## Al1 Sc2 Si2 in P4/mbm, #127, (1 0 0)-oriented surface
r²SCAN results
surface energy γ: 1.40 J/m2